## La4Cu3S4O4 in Fmm2, orthorhombic, neutral O vacancy (V_O) (site 1 of 2), 30 atoms/cell
DFT (PBEsol) results
remark: doubtful: it relaxed to a cell whose proportions differ from the given one's by over 8%
DOS near EF (about ±0.4 eV): 0.017 states/eV per atom

## TaNbMoP3 in Cm, monoclinic, neutral P vacancy (V_P) (next to 2 Mo, 1 Nb and 3 Ta), 36 atoms/cell
DFT (PBEsol) results
DOS near EF (about ±0.4 eV): 0.438 states/eV per atom

## Sr2Au3Ga6 in P31m, trigonal, neutral Ga self-interstitial (Ga_i), 33 atoms/cell
DFT (PBEsol) results
DOS near EF (about ±0.4 eV): 0.398 states/eV per atom

## calcium nickel nitride in P42/mmc, tetragonal, Pd substituting for Ni (Pd_Ni), 12.5% Pd-doped
rev-vdW-DF2 results
DOS near EF (about ±0.4 eV): 0.482 states/eV per atom

## PdNiAuIn in Pmmm, neutral Au vacancy, 32-atom cell
MS1 results
DOS near EF (about ±0.4 eV): 0.569 states/eV per atom

## YPd5Si in P4/mmm
DFT-LDA results
DOS near EF (about ±0.4 eV): 0.179 states/eV per atom

## Pd5Al3 in P63/mcm, hexagonal
rSCAN results
DOS near EF (about ±0.4 eV): 0.317 states/eV per atom

## CaYSn2 in P4/mmm
HSE06 hybrid DFT results
DOS near EF (about ±0.4 eV): 0.479 states/eV per atom
G_Hill: 24.53 GPa
modulus of elasticity (Hill average): 63.29 GPa
second-order elastic constant C11: 81.55 GPa
second-order elastic constant C12: 24.29 GPa
second-order elastic constant C13: 35.33 GPa